crystal, symmetry, system, measured, theory, calculated band gap [eV]
Au₈Sb(1 1 0) surface, "I4/mmm, tetragonal", 12.6 Å thick layer, -, r2SCAN+SOC, 0.00
La₆ZnGa₅, "Immm, orthorhombic", -, -, HSE06, 0.00
Al₂BP₃, -, "(100)-oriented film, roughly 7 angstroms thick, using the ordered phase's crystallographic axes, outermost phosphorus atoms replaced by arsenic", -, HSE06, 1.36
Ni₃Si(1 0 0) surface, "I4/mmm, tetragonal", 5.2 Å thick layer, "bulk Ni3Si (Pm-3m): band gap 0 eV (metallic, no gap)", HSE06, 0.00
TaNiGa(1 0 0) surface, "I4mm, tetragonal", 11.4 Å thick layer, -, HSE06, 0.00
Fr5AuBr4, I4/mmm, "(100) surface, 10.3 Å film", -, HSE06, 3.05
HfV₆Ge₆, "P6/mmm, hexagonal", -, -, r2SCAN, 0.00
ordered Ga₀.₈Al₀.₂As(1 0 0) surface, "Imm2, orthorhombic", 4.0 Å thick layer, "Ga0.8Al0.2As (alloy, F-43m): band gap 1.76 eV (film, low temperature, -400 mV bias, photocurrent onset)", HSE06@PBE, 2.35
Ba₂AgCu, "P2₁/m, monoclinic", -, -, LDA, 0.00
Mo2As3, C2/m, -, -, PBEsol, 0.00
ordered CdSe₀.₅Te₀.₅(1 0 0) surface, "P4/nmm, tetragonal", 4.2 Å thick layer, -, PBEsol+D3(BJ), 0.67
Au₄In₄Te₇Se, "Cm, monoclinic", -, -, DD-RSH-CAM, 1.91
FrLuS₂, "P6₃/mmc, hexagonal", -, -, HSE12, 3.30
Rb₂MoCl₄Br₂, "I4/mmm, tetragonal", -, -, HISS, 2.23
Mg₂Ge₂SbAs₃, "C2, monoclinic", -, -, LC-ωPBE, 5.39
Sc₆PtSe₅(0 1 0) surface, "C2/m, monoclinic", 17.2 Å thick layer, -, EV93, 0.00
Zr₆GaBi₂(101̄0) surface, "P6̄2m, hexagonal", 19.9 Å thick layer, -, HSE06, 0.00
YPdAuIn(1 1 0) surface, "F4̄3m, cubic", 9.6 Å thick layer, -, r2SCAN+SOC, 0.00
FePdNi4, C2/m, "(110) surface, 6.4 Å film", -, HSE06, 0.00
MgBe2P2, P-3m1, "(11-20) surface, 7.3 Å film", -, HSE06, 1.96
ScZrSnC, P-6m2, "(11-20) surface, 6.7 Å film", -, r2SCAN, 0.00
Co₅NiAl₆(1 0 0) surface, "P2/m, monoclinic", 12.0 Å thick layer, -, HSE06, 0.00
CuBiO₃(0 0 1) surface, "P2₁/c, monoclinic", 8.4 Å thick layer, -, PBEsol, 0.46
Ba2GeTe4, P21/m, -, -, PBEsol, 0.30
CaLaPd4Ga2, P-6m2, -, -, PBEsol, 0.00
Mg₄Pt₂PdAg(112̄0) surface, "R3̄m, rhombohedral", 6.7 Å thick layer, -, HSE06, 0.00
VSe₂, "Cmce, orthorhombic", "2D form, 2-layer slab", -, r2SCAN+D3(BJ), 0.35
LiCu₂TaSe₄, "P4̄2m, tetragonal", -, -, evGW@r2SCAN, 2.86
MgLa₂(0 0 1) surface, "Cmcm, orthorhombic", 14.3 Å thick layer, -, HSE12s, 0.00
Ca₅Mg₄Y(1 1 0) surface, "P4/mmm, tetragonal", 5.5 Å thick layer, -, HSE06, 0.00
PtAg₂, "P2/m, monoclinic", -, -, BEEF-vdW, 0.00
CoI3, C2/m, "sheet, 1 layer", -, HSE06, 1.90